Calculations on SiH3N(CH3)2* → SiH2N(CH3)2* + H* on the Ni-terminated (100) surface of δ-Ni2Si (b < a < c setting) with 2.9 CH2CHCH2/nm² preadsorbed (slab cell with a surface area of 1.05 nm²) with harmonic transition-state theory on RPBE//rev-vdW-DF2 (remark: the layer rearranges into a higher form than its reference, and a lower one may exist; may be too fast, as any rise to the separated fragments isn't counted) yield a log10 of the probability of reaction per impinging gas molecule at 300 °C, provided the layer does not block it of -5.1.
Calculations on HCOOH(ads) → HCOO(ads) + H(ads) on Mo(321) at a PhEt precoverage of 1.2 nm⁻² (1.67 nm² cell, PhEt: ethylbenzene) with harmonic transition-state theory on RPBE//rev-vdW-DF2 (remark: any barrier to entering the layer is left out) yield a log10 of the probability of reaction per impinging gas molecule at 300 °C, provided the layer does not block it of -0.5.
With harmonic transition-state theory on r2SCAN+rVV10//rev-vdW-DF2, we obtain for the reaction H2O* → OH* + H* on Al/Rh-terminated RhAl(110) precovered with 3.0 AlCl per nm² (1.01 nm² cell) (remark: the same calculation in rev-vdW-DF2 missed its lab check on clean surfaces' barriers; the search may have missed a lower arrangement of the layer; any barrier to entering the layer is left out) a log10 of the probability of reaction per impinging gas molecule at 300 °C, provided the layer does not block it of -0.9.
With harmonic transition-state theory on r2SCAN+rVV10//rev-vdW-DF2, we obtain for the reaction RuF5* → RuF4* + F* on Al-terminated RuAl(100) precovered with 14.9 Al per nm² (1.07 nm² cell) (remark: the same calculation in rev-vdW-DF2 missed its lab check on clean surfaces' barriers; the surface itself rearranges; the layer is metastable; may be too fast, as any rise to the separated fragments isn't counted; further bonds break past the saddle) a log10 γ at 300 °C, γ = reaction probability per gas-surface collision of 0.0.
Calculations on the reaction Al(CH3CH(CH2)CH3)3* → Al(CH3CH(CH2)CH3)2* + CH3CH(CH2)CH3* on Al/Ni-terminated NiAl(110) precovered with 1.8 CH3CH(CH2)CH3 per nm² (slab cell with a surface area of 1.64 nm²) with harmonic transition-state theory on optB88-vdW//rev-vdW-DF2 (remark: the same calculation in rev-vdW-DF2 missed its lab check on clean surfaces' barriers; may be too fast, as any rise to the separated fragments isn't counted) yield a log10 of the probability of reaction per impinging gas molecule at 300 °C, provided the layer does not block it of 0.0.
Calculations on the reaction Ni(EtCp)2* → Ni(cyclo[C(CHCH3)CHCHCHCH])(EtCp)* + H* on Ni/Si-terminated NiSi(111) precovered with 3.9 CH3 per nm² (slab cell with a surface area of 1.54 nm²) with harmonic transition-state theory on r2SCAN+rVV10//rev-vdW-DF2 (remark: the same calculation in rev-vdW-DF2 missed its lab check on clean surfaces' barriers; any barrier to entering the layer is left out; may be too fast, as any rise to the separated fragments isn't counted) yield a log10 of the probability of reaction per impinging gas molecule at 300 °C, provided the layer does not block it of -3.3.
With harmonic transition-state theory on rev-vdW-DF2, we obtain for the elementary step *N2H4 → 2 *NH2 on Ru(0001) in the presence of 2.0 preadsorbed CH2CHCHCH2 species per nm² (slab cell with a surface area of 1.02 nm²) (remark: this method missed its lab check on clean surfaces' barriers; any barrier to entering the layer is left out) a log10 of the probability of reaction per impinging gas molecule at 300 °C, provided the layer does not block it of 0.0.
With harmonic transition-state theory on rev-vdW-DF2, we obtain for the reaction Rh(CH2CHCH2)(CO)2* → Rh(CH2CHCH2)(CO)* + CO* on Si-terminated MnP-type RhSi(011) (axes b < a < c) precovered with 3.8 CH2CHCH2 per nm² (1.58 nm² cell) (remark: this method missed its lab check on clean surfaces' barriers; the layer has a lower arrangement that the search missed; the layer rearranges into a higher form than its reference, and a lower one may exist; any barrier to entering the layer is left out; may be too fast, as any rise to the separated fragments isn't counted) a log10 of the probability of reaction per impinging gas molecule at 300 °C, provided the layer does not block it of 0.0.
With harmonic transition-state theory on optB88-vdW//rev-vdW-DF2, we obtain for the reaction MoBr4* → MoBr3* + Br* on Si-terminated tetragonal MoSi2(112) precovered with 4.0 N(CH3)2 per nm² (1.24 nm² cell) (remark: the same calculation in rev-vdW-DF2 missed its lab check on clean surfaces' barriers; the surface itself rearranges; the layer rearranges into a higher form than its reference, and a lower one may exist; the path may rise further; only an estimate, as no saddle converged; may be too fast, as any rise to the separated fragments isn't counted) a log10 of the probability of reaction per impinging gas molecule at 300 °C, provided the layer does not block it of -11.9.
With harmonic transition-state theory on r2SCAN+rVV10//rev-vdW-DF2, we obtain for the reaction Ir(MeCp)(chd)* → Ir(MeCp)* + chd* on Ir(211) precovered with 1.6 (MeCp) per nm² (1.82 nm² cell, chd: 1,3-cyclohexadiene) (remark: the same calculation in rev-vdW-DF2 missed its lab check on clean surfaces' barriers; may be too fast, as any rise to the separated fragments isn't counted) a log10 of the probability of reaction per impinging gas molecule at 300 °C, provided the layer does not block it of 0.0.
Calculations on SiH3Cl* dissociation into SiH2Cl* and H* on Si-terminated CoSi2(111) with 9.9 preadsorbed Cl atoms per nm² (slab cell with a surface area of 1.12 nm²) with harmonic transition-state theory on r2SCAN+rVV10//rev-vdW-DF2 (remark: the same calculation in rev-vdW-DF2 missed its lab check on clean surfaces' barriers; the layer has a lower arrangement that the search missed; the surface itself rearranges; the layer rearranges into a higher form than its reference, and a lower one may exist; may include a further rebuilding of the surface; DFT didn't follow the whole path) yield a log10 of the probability of reaction per impinging gas molecule at 300 °C, provided the layer does not block it of -19.2.
Calculations on the fragmentation of surface-bound SiH3N(CH3)2 into N(CH3)2 and SiH3 adsorbates on Si-terminated NbSi2(10-12) after preadsorption of 16.9 × 10¹⁴ Nb atoms/cm² (slab cell with a surface area of 1.53 nm²) with harmonic transition-state theory on optB88-vdW//rev-vdW-DF2 (remark: the same calculation in rev-vdW-DF2 missed its lab check on clean surfaces' barriers; the surface itself rearranges; counts from the reactant's rearranged layer; the layer is metastable; only an estimate, as no saddle converged; may be too fast, as any rise to the separated fragments isn't counted) yield a log10 γ at 300 °C, γ = reaction probability per gas-surface collision of 0.0.
Calculations on the reaction Rh(MeCp)(chd)* → Rh(cyclo[CH2CHCHCHCHCH])(MeCp)* + H* on Rh(211) precovered with 7.9 O per nm² (1.78 nm² cell, chd: 1,3-cyclohexadiene) with harmonic transition-state theory on r2SCAN+rVV10//rev-vdW-DF2 (remark: the same calculation in rev-vdW-DF2 missed its lab check on clean surfaces' barriers; the surface itself rearranges; the layer rearranges into a higher form than its reference, and a lower one may exist; the slab's lower magnetic state isn't used; may be too fast, as any rise to the separated fragments isn't counted) yield a log10 of the probability of reaction per impinging gas molecule at 300 °C, provided the layer does not block it of 0.0.
With harmonic transition-state theory on optB88-vdW//rev-vdW-DF2, we obtain for the reaction Sc(Me-amd)Cp2* → Sc(cyclo[CCHCHCHCH])(Me-amd)(Cp)* + H* on Al/Sc-terminated Al3Sc(111) precovered with 10.3 Sc per nm² (2.03 nm² cell, Me-amd: N,N'-dimethylacetamidinate) (remark: the same calculation in rev-vdW-DF2 missed its lab check on clean surfaces' barriers; the barrier may be far too high, as the path may not begin at the reactant's lowest pose; the surface itself rearranges; the program warned about an electronic state; the barrier may be far too high, as the top wasn't joined to the reactant; no saddle, as the path falls straight to the products; may be too fast, as any rise to the separated fragments isn't counted) a log10 γ at 300 °C, γ = reaction probability per gas-surface collision of 0.0.
With harmonic transition-state theory on rev-vdW-DF2, we obtain for the reaction Al(CH3CH(CH2)CH3)2(Me-amd)* → Al(CH3CH(CH2)CH3)(Me-amd)* + CH3CH(CH2)CH3* on Al-terminated θ-CuAl2(001) (Me-amd: N,N'-dimethylacetamidinate) (remark: this method missed its lab check on barriers) a log10 γ at 300 °C, γ = reaction probability per gas-surface collision of -0.1.
Calculations on the reaction H2* → 2 H* on Si-terminated C54-TiSi2(111) precovered with 17.6 H per nm² (slab cell with a surface area of 1.36 nm²) with harmonic transition-state theory on RPBE//rev-vdW-DF2 (remark: the layer has a lower arrangement that the search missed; the barrier may be too high, as the path starts above the reactants' lowest state; the surface itself rearranges; the layer rearranges into a higher form than its reference, and a lower one may exist; the search may have missed a lower arrangement of the layer; may include a further rebuilding of the surface; DFT didn't follow the whole path) yield a log10 of the probability of reaction per impinging gas molecule at 300 °C, provided the layer does not block it of -7.0.